First-principles data

Al4In2P2As3Sb [Cm]; r2SCAN; calculated density: 4.170 g/cc; average nearest-neighbour interatomic distance: 2.452 Å; cell parameter a: 17.98 Å; lattice parameter b: 4.122 Å; length of lattice vector c: 8.232 Å; ∠(a, c) of the conventional cell: 103.1 degrees
Pt2Sn3(0001) surface [P6_3/mmc], 13.0 Å thick; r2SCAN; work function φ: 3.96 eV
Si6As5P, atomically thin sheet; HSE06 (remark: doubtful); E_vac − E_VBM: 5.78 eV
zinc(II) oxide (ZnO); LDA; computed electronic band gap: 0.66 eV; vs lab value: band gap = 3.3 eV (hexagonal)
RuAl2 [I4/mmm], neutral aluminum vacancy, aluminum-rich, 27 atoms/cell; PBEsol; defect formation enthalpy ΔH_f: 2.82 eV
GeBiSbTe4 [R3m], neutral Sb vacancy, 28-atom cell, from the pure elements; rVV10; defect formation enthalpy ΔH_f: 1.36 eV
GeSi2N4 [P21/m]; HSE06@PBE; computed largest eigenvalue gap in the neighborhood of the Fermi level: 5.097 eV; computed energy gap between occupied and unoccupied states: 5.097 eV
PdNb2SeS5, atomically thin sheet; PBE; heat of formation: -0.81 eV/atom